Computed values

Ga₂AlP₂As in P3̄m1, No. 164 (at 4.5 GPa) was studied in PBEsol, where its lowest optical phonon at the zone centre (negative if imaginary) equals 87.14 cm⁻¹. Within MACE-MPA-0+D3(BJ) (machine-learned potential), CdZn₅SSe₅ in Pm, No. 6 is found to have a lowest optical phonon at the zone centre (negative if imaginary) of 37.64 cm⁻¹. Cu₂YGaS₄ in I4̄, No. 82 (lattice fixed to that of Cu₂InGaS₄) was studied in PBEsol, where its lowest optical phonon at the zone centre (negative if imaginary) equals 48.63 cm⁻¹. Within PET-MAD-S 1.6 (machine-learned potential), ZnPt5 in C2/m is found to have a lowest optical phonon at the zone centre (negative if imaginary) of 56.08 cm⁻¹.